Simulation summary

crystal	symmetry	case	theory	remark	result
CuAu-I ordered InGaAs2	-	(Be_Ga–V_As) defect complex, In and Ga in alternate (001) planes (the real alloy is mostly random), charge +2, Cs symmetry, local vibrational mode: the highest of 3, mainly a stretch of As-Be	RPBE at r²SCAN's lattice	-	harmonic wavenumber (64-site cell, one k-point) 567 cm-1
Pd atom at a Σ9 [1-10] asymmetric tilt boundary with (111)/(-1-15) boundary planes in fcc Cu	-	one impurity atom per 1.00 nm²	DFT (PBEsol)	the same calculation in r2SCAN missed its lab check	segregation energy from a substitutional site in bulk Cu (negative if bound) (most stable site) -0.25 eV
ferroelectric Pca2_1 Hf0.5Zr0.5O2(001) film sandwiched between N-terminated TiN(111) electrodes under short-circuit conditions	-	8-cation-layer single-domain film, chemically ordered alloy, rock-salt TiN electrodes strained to match it, abrupt interfaces, polarization relative to cubic fluorite, O-enriched top interface (1/2 atom added per outermost cation), polarized toward the bottom electrode	RPBE on r²SCAN+rVV10 geometries	not checked against measurements; an electrode reconstructed; an electrode reconstructed in the reference capacitor; includes any change in the interface's reconstruction	energy change from the stoichiometric interface (relative to O2 at 0 K, uncorrected) -3.33 eV per O added
bare InN(10-10) surface	-	reaction N2H4(g) → NH2* + NH2* (dissociative adsorption; NH2 goes to the N atom and NH2 to the In atom) at two bonded surface atoms (bare In and bare N), cell cross-section 1.61 nm² parallel to the surface	r²SCAN+rVV10	this method missed its lab check on barriers; a higher saddle may lie on the way	activation barrier (from the adsorbed state) 3.39 eV; transition-state energy (relative to the separated reactants) 1.47 eV; reverse barrier 3.66 eV
α-quartz silica	P3_221	(Ge_Si–V_O) defect complex, M_tot = 0 μ_B at q = 0, M_tot = 1 μ_B at q = -1	HSE06 + one-dimensional multiphonon theory	the same atoms are lower as another defect; from an extrapolated curve; such values missed their lab check badly, and real capture can be far faster	direct multiphonon capture cross-section at 300 K (electron capture at charge 0) 7.5e-18 cm²; direct multiphonon capture cross-section at 150 K (electron capture at charge 0) 2.3e-19 cm²; direct multiphonon capture cross-section at 450 K (electron capture at charge 0) 3.1e-17 cm²; direct multiphonon capture coefficient at 300 K (electron capture at charge 0) 1.3e-10 cm³/s; activation energy of the capture cross-section near 300 K (electron capture at charge 0) 0.11 eV
one F atom replacing one O atom in a-In2O3	-	O site, d(In–O) = 2.07, 2.08, 2.14 Å in the defect-free cell	DD-PBE0	a learned potential made the glass; not checked against measurements; one site in one model	Fermi level, counted upwards from the conduction band minimum, at which the ion takes two electrons and parts into a neutral O vacancy and a distant ion (charge +1) 0.66 eV
Si2N2O	Cmc21	F on O's site next to N on O's site, charge +1, spin 1/2, about Cs symmetry, nucleus: Si with 4 N at 1.70 to 1.74 Å, 1.7 Å from the atom with the most spin, mean of 2 alike	DD-PBE0 on HSE06 geometries	the isotropic part lacks core polarization	isotropic ²⁹Si hyperfine coupling a 34.1 MHz; axial ²⁹Si hyperfine coupling b (A∥ = a + 2b) -0.90 MHz
WSe2 (tungsten diselenide)	-	primary knock-on tungsten atom, 2H, struck atom bonded to 6 Se, 150-atom supercell, T = 0 K, r2SCAN+rVV10 lattice, kick direction near 3° off [-1010], 38° from pointing at a bonded neighbour, straight-line path 1.6 Å from the W atom 2.9 Å in front, one run after a 42.8 eV kick	DFT (r2SCAN)	not checked against measurements	energy stored in the relaxed damage 9.27 eV
fluorinated α-Al2O3(0001), with 15.3 F per nm²	-	ligand transfer F* + TaCl5 → Cl* + TaFCl4, which hands Cl to a top Al atom (originally bonded to 3 O and 3 F), 1.37 nm² cell	ωB97M-V//r²SCAN+rVV10	not checked against measurements	adsorption energy before reaction (negative if bound) -0.41 eV; reaction energy (from the separated reactants to the separated products, in the surface's lowest form found) 0.75 eV
monoclinic HfO2(-111) hydroxylated to 2.3 terminal OH/nm² and 2.3 bridging OH/nm², with 2.3 H2O/nm²	-	reaction O-H* + Hf(NMe2)4 → O-Hf(NMe2)3* + HNMe2 (first ligand exchange), calculated in a cell of 1.31 square nanometers	r²SCAN+rVV10	so low a frequency is only rough	lower bound on the transition state's imaginary frequency 77 cm-1
amorphous oxide of In and Zn in the atomic ratio 1:5	-	In atom (bonded to 5 O at 2.10 to 2.19 Å), defect-free quenched configuration #4	LAK on r²SCAN geometries	such values missed their lab check, which had only other elements; a learned potential made the glass	quadrupole coupling C_Q of ¹¹⁵In 125 MHz
iridium adatom on palladium (100)	-	-	r²SCAN+rVV10	this method missed its lab check on barriers; the slab's magnetism may be an artefact	hopping diffusion barrier in the easiest direction 1.292 eV; barrier for exchange with a surface atom 0.504 eV
β-Si3N4(0001) with 6.0 NH2/nm² and 6.0 NH/nm²	-	band of the wag of NH2 bonded to Hf and Si (mixed with the rock of NH2 bonded to Si; the 3rd highest in wavenumber of 4 such; one mode per cell) at the reacting site after the step N-H* + HfBr4 → N-HfBr3* + HBr, cell covering 1.5 square nanometres	DFT (PBEsol)	not checked against measurements; the product may have lower forms; rough, from few k-points	infrared intensity (per cell, summed over both in-plane directions) 290 km/mol
uncoated beta-Ga2O3(010)	-	ordered monolayer of the carboxylic acid C7H6O2 (R-COOH → RCOO* + H*, R = phenyl, H* on a surface anion), 2.91 molecules/nm², 2 per cell	optB88-vdW on rev-vdW-DF2 geometries	this kind of calculation missed its lab check; such changes were mostly too negative	change in work function on coating (the step in the vacuum level, with no band bending) -2.24 eV
free-standing (0001) film of 6 cation layers cut from hexagonal (P-3m1) La2O3	-	indexed on a 3.9 × 3.9 × 6.1 Å cell, 2×2 cell, bare, doped with 2 N for O and 1 O vacancy per 53 Å² cell, dopants in the outermost cation layer	one-shot HSE06 on r²SCAN+rVV10 orbitals and geometries	the same calculation in r2SCAN+rVV10 missed its lab check	segregation energy from the film's middle (negative if favorable) -0.208 eV per N
TiSi2 (titanium disilicide)	Cmcm	V_Ti–I complex, I adjacent to 10 Si and 3 Ti, one Si_Ti antisite formed by Si vacating its own site, E_f(vacancy) included, I source: HI (releasing H2), reference state for removed Ti: pure element	r²SCAN+rVV10 on rescaled r²SCAN geometries	not checked against measurements	solution energy (without zero-point energy) 8.35 eV; solution energy (with zero-point energy from r2SCAN) 8.37 eV
H2* dissociation to 2 H* on Rh(111) pre-covered with 11.9 F atoms/nm²	-	1.01 nm² of surface per periodic cell	harmonic transition-state theory on optB88-vdW//rev-vdW-DF2	the same calculation in rev-vdW-DF2 missed its lab check on clean surfaces' barriers; the saddle has no imaginary mode on a rigid slab; the saddle is mainly another motion than the bond's breaking	log10 of the forward rate constant in s⁻¹ (200 °C) 4.9; log10 of the forward rate constant in s⁻¹ (300 °C) 6.2; log10 of the forward rate constant in s⁻¹ (400 °C) 7.2; log10 of the backward rate constant in s⁻¹ (300 °C, per site at unit coverages) 13.1; log10 of the reaction probability per collision from the gas (300 °C, if the layer doesn't block it) -6.7
a vacancy of O at the 180° domain wall on (010) in polar orthorhombic (Pca21) Hf0.5Zr0.5O2	-	with the tetragonal pattern kept and the polar layers in register, cations ordered in planes that alternate along c, at -1% biaxial strain across the polar axis, charge 0, defect at (0.25, 0.75, 0.25) of the non-polar parent's cell, 3-fold O site, one defect per 53 Å² of wall	HSE06 on r²SCAN+rVV10 geometries	not checked against measurements; the wall slides freely from some places; the wall is held partway through a step, so it depends on the defects' spacing	binding energy to the wall (positive if they attract) 0.124 eV
GeS2 (amorphous)	-	reaction Ge-S + HCl → Ge-Cl + H-S of one molecule with one Ge-S bond, for one 2.35 Å Ge–S bond chosen for its low-energy transition state, attacked Ge coordinated by 2 S, leaving S by 2 Ge, Ge–S–Ge angle 83°	r²SCAN on r²SCAN+rVV10 geometries	not checked against measurements; a learned potential made the glass	energy of the molecule beside the bond before it reacts (relative to the free gas and the empty glass) 0.11 eV
W(110) (clean surface)	-	surface W atom (bonded to H and 10 W, and to C and Mo of the adsorbate; 0.1 Å above the adsorbate-free surface's top heavy atom) beside intact adsorbed Mo(C6H6)2, adsorption density 0.88 nm⁻²	RPBE ΔSCF on r²SCAN+rVV10 geometries	its lab check passed, but had no case like this; partly dissociated, with a bond stretched by over 18%	core-level W 4f7/2 binding energy (from the Fermi level, calibrated to one measured line) 31.35 eV; core-level W 4f7/2 binding-energy shift (relative to the substrate's own line) -0.05 eV
reaction Ru(acac)3* → Ru(acac)2* + acac* on Al-terminated RuAl(100) precovered with 14.9 Al per nm²	-	1.61 nm² cell, acac: acetylacetonate	r²SCAN+rVV10//rev-vdW-DF2	the same calculation in rev-vdW-DF2 missed its lab check on clean surfaces' barriers; the layer is metastable; the clean surface's value is doubtful; it binds differently on the clean surface	energy of the transition state less that on the clean surface, both relative to the gas -0.78 eV
unmodified titanium (0001)	-	ordered monolayer of the carboxylic acid C7H6O2 (R-COOH → RCOO* + ½ H2, R = phenyl), 3.37 molecules/nm², 1 per cell	rev-vdW-DF2	r2SCAN+rVV10's magnetism here may be an artefact; a carboxylate has bent over, and binds through its carbon too; without spin, though the layer may be magnetic	mean number of bonds to the surface 9 per molecule; mean bond length from the molecule's O to the surface's Ti 2.13 Å; mean bond length from the molecule's C to the surface's Ti 2.38 Å
amorphous In-Ga oxide (In:Ga = 1:5)	-	O atom (bonded to 3 Ga at 1.83 to 1.89 Å), defect-free, quenched sample 4	LAK on r²SCAN geometries	such values missed their lab check; a learned potential made the glass	quadrupole coupling C_Q of ¹⁷O 6.08 MHz
aqueous reaction with reactants CH3C(O)OOH and GeF(OH)(SiH3)2 and products CH3COOH and GeF(OH)(SiH3)(OSiH3)	-	1 M undissociated species in pure water, implicit solvent only	ωB97M-V/C-PCM//B3LYP-D4	checked against only a few measurements	Gibbs energy of reaction at 25 °C -457.5 kJ/mol